Simulation summary

A surface Si atom (bonded to N and 2 Si, and to C of the adsorbate; 1.5 Å below the adsorbate-free surface's top heavy atom) beside reacted C2H4 (inserted into a surface Si-Si bond) on Si(100)-(2×1), with one NH2 and one H on each dimer, and every NH2 on the same side of the row (coverage 0.85 per nm²) was studied in r2SCAN+rVV10 (remark: other products may be lower), where its silicon–nitrogen bond length equals 1.74 angstrom, its shortest Si–Si bond length equals 2.35 angstrom, its Si-Si bond length (max) equals 2.40 angstrom and its r(Si_surf–C_ads) equals 1.90 angstrom.